Calculations on NiHf3Si3 (space group C2/m) with r²SCAN yield a reflectivity at 450 nm of 44 %, a reflectivity at 550 nm of 49 %, a reflectivity at 633 nm of 50 % and a reflectivity at 650 nm of 51 %.
Calculations on InPd12Sc3 (space group P4/mmm) with r²SCAN yield a reflectivity at 450 nm of 67 %, a reflectivity at 550 nm of 59 %, a reflectivity at 633 nm of 52 % and a reflectivity at 650 nm of 52 %.
Calculations on PdLa2Ge2 (space group C2/m) with r²SCAN yield a reflectivity at 450 nm of 43 %, a reflectivity at 550 nm of 45 %, a reflectivity at 633 nm of 47 % and a reflectivity at 650 nm of 47 %.
With r²SCAN, we obtain for ZnPd2 (space group I4/mmm) a reflectivity at 450 nm of 52 %, a reflectivity at 550 nm of 60 %, a reflectivity at 633 nm of 63 % and a reflectivity at 650 nm of 64 %.
With r²SCAN, we obtain for InRuMg2 (space group Immm) a reflectivity at 450 nm of 45 %, a reflectivity at 550 nm of 39 %, a reflectivity at 633 nm of 41 % and a reflectivity at 650 nm of 42 %.
With r²SCAN, we obtain for AuRhFe2 (space group I4/mmm) a reflectivity at 450 nm of 55 %, a reflectivity at 550 nm of 61 %, a reflectivity at 633 nm of 64 % and a reflectivity at 650 nm of 64 %.
With r²SCAN, we obtain for V2IrB2 (space group Pnnm) a reflectivity at 450 nm of 54 %, a reflectivity at 550 nm of 55 %, a reflectivity at 633 nm of 56 % and a reflectivity at 650 nm of 57 %.
Calculations on MoHfN (space group P4/nmm) with r²SCAN yield a reflectivity at 450 nm of 47 %, a reflectivity at 550 nm of 38 %, a reflectivity at 633 nm of 47 % and a reflectivity at 650 nm of 48 %.
Calculations on Zn3Rh4W (space group P4/mmm) with r²SCAN yield a reflectivity at 450 nm of 58 %, a reflectivity at 550 nm of 56 %, a reflectivity at 633 nm of 54 % and a reflectivity at 650 nm of 53 %.
Calculations on VRuPt2 (space group P4/mmm) with r²SCAN yield a reflectivity at 450 nm of 71 %, a reflectivity at 550 nm of 66 %, a reflectivity at 633 nm of 67 % and a reflectivity at 650 nm of 66 %.
With r2SCAN+rVV10, we obtain for BiAuLa (space group P63/mmc) a reflectivity at 450 nm of 49 %, a reflectivity at 550 nm of 52 %, a reflectivity at 633 nm of 54 % and a reflectivity at 650 nm of 53 %.
With r²SCAN, we obtain for Ag4Y3Ca (space group P4/mmm) a reflectivity at 450 nm of 37 %, a reflectivity at 550 nm of 38 %, a reflectivity at 633 nm of 49 % and a reflectivity at 650 nm of 56 %.
Calculations on ZnZrMg14 (space group P-6m2) with r²SCAN yield a reflectivity at 450 nm of 77 %, a reflectivity at 550 nm of 76 %, a reflectivity at 633 nm of 79 % and a reflectivity at 650 nm of 79 %.
Calculations on Ga2Pt2YLa (space group P-3m1) with r²SCAN yield a reflectivity at 450 nm of 36 %, a reflectivity at 550 nm of 43 %, a reflectivity at 633 nm of 54 % and a reflectivity at 650 nm of 56 %.
With r2SCAN+rVV10, we obtain for LaY5Te6 (space group C2/m) a reflectivity at 450 nm of 10 %, a reflectivity at 550 nm of 24 %, a reflectivity at 633 nm of 42 % and a reflectivity at 650 nm of 46 %.
Calculations on ZnFeMn2 (space group P4mm) with r²SCAN yield a reflectivity at 450 nm of 53 %, a reflectivity at 550 nm of 52 %, a reflectivity at 633 nm of 62 % and a reflectivity at 650 nm of 63 %.